GaAlO3 (P21), N substituting for O (next to 1 Al and 2 Ga), 8.33% N; PBEsol; M$_{tot}$ per cell 1 μB; maximum site-projected spin moment 0.535 μB
Ca$_3$BN$_3$ (P4/mmm, No. 123), point defect Si$_{N}$ (next to 1 B), 1/12 substitution; PBE+D3(BJ) (remark: doubtful); M$_{tot}$ per cell 0.238 μB; maximum site-projected spin moment 0.039 μB
calcium zirconium sulfide (Pnma, No. 62), point defect P$_{S}$ (next to 2 Zr), 1/24 substitution; r2SCAN; M$_{tot}$ per cell 1 μB; maximum site-projected spin moment 0.358 μB
stishovite (silicon(IV) oxide) (P4$_2$/mnm, No. 136), point defect Vac$_{Si}^{0}$, 24-atom supercell; r2SCAN (remark: doubtful: the moment doesn't fit the electron count, so bands are partly filled on this k-mesh); M$_{tot}$ per cell 3.875 μB; maximum site-projected spin moment 0.518 μB
B20 cobalt monosilicide (P2$_1$3, No. 198), point defect Al$_{Si}$, 1/16 substitution; vdW-DF-C09 (remark: doubtful); M$_{tot}$ per cell 0.090 μB; maximum site-projected spin moment 0.007 μB
Li4H8O4Br3Cl (Pm), Ni substituting for Li (site 3 of 3), 12.5% Ni; PBEsol; M$_{tot}$ per cell 1 μB; maximum site-projected spin moment 0.873 μB
Ti$_3$Sr$_2$BaO$_9$ (P4/mmm, No. 123), point defect Vac$_{O}^{0}$ (site 4 of 4), 30-atom supercell; PBEsol (remark: doubtful: the moment doesn't fit the electron count, so bands are partly filled on this k-mesh); M$_{tot}$ per cell 1.011 μB; maximum site-projected spin moment 0.165 μB
Al$_2$CTe (R3m, No. 160), point defect Vac$_{C}^{0}$, 28-atom supercell; PBEsol0 (remark: doubtful); M$_{tot}$ per cell 0.500 μB; maximum site-projected spin moment 0.025 μB